DFT (PBEsol) run on alpha-alane (AlH3) finished: Debye temperature ΘD from the average sound velocity = 893.9 K
DFT (PBEsol) run on rocksalt ZrC finished: Debye temperature ΘD from the average sound velocity = 711.8 K; vs expt.: Debye temperature = 649 K (calorimetric, per gram-atom of alloy, low-temperature heat capacity)
DFT (PBEsol) run on rhombohedral CdPb3S4 (space group R-3m) finished: Debye temperature ΘD from the average sound velocity = 219.1 K
DFT (PBEsol) run on tetragonal Au2Lu (space group I4/mmm) finished: Debye temperature ΘD from the average sound velocity = 217.1 K
DFT (PBEsol) run on tetragonal HgBeS2 (space group P-4m2) finished: Debye temperature ΘD from the average sound velocity = 286.3 K
DFT (PBEsol) run on hexagonal Nb3HfB8 (space group P6/mmm) finished: Debye temperature ΘD from the average sound velocity = 828.4 K
DFT (PBEsol) run on NiAs-type TiS finished: Debye temperature ΘD from the average sound velocity = 644.1 K
DFT (PBEsol) run on tetragonal NbZrC2 (space group P4/nmm), m/n superlattice, m = 2, n = 2 finished: Debye temperature ΘD from the average sound velocity = 749.8 K
DFT (PBEsol) run on cubic Cd3BaO4 (space group Pm-3m) finished: Debye temperature ΘD from the average sound velocity = 310.4 K
DFT (PBEsol) run on YInN2 (space group R-3m) finished: Debye temperature ΘD from the average sound velocity = 517.6 K
DFT (r2SCAN) run on cubic Al2CuCo (space group Fm-3m) finished: Debye temperature ΘD from the average sound velocity = 510.4 K
DFT (PBEsol) run on hexagonal close-packed Tl, under an applied pressure of 2 GPa finished: Debye temperature ΘD from the average sound velocity = 86.77 K; vs expt.: Tl (P63/mmc) at ambient pressure: Debye temperature = 79 K (calorimetric, low-temperature limit where available)
DFT (r2SCAN) run on hexagonal Nb2CSi (space group P-6m2) finished: Debye temperature ΘD from the average sound velocity = 458.7 K
DFT (PBEsol) run on tetragonal HgZn2SSe2 (space group I-4m2) finished: Debye temperature ΘD from the average sound velocity = 227.6 K
DFT (r2SCAN) run on tetragonal LiHf2 (space group I4/mmm) finished: Debye temperature ΘD from the average sound velocity = 210.4 K
DFT (PBEsol) run on cubic InCuAg (space group F-43m) finished: Debye temperature ΘD from the average sound velocity = 167.8 K